intermetallic TiRhCu2Al8 (space group P422) by r²SCAN+D3(BJ)-ATM → density of states within about 0.4 eV of the Fermi energy 0.426 states/eV per atom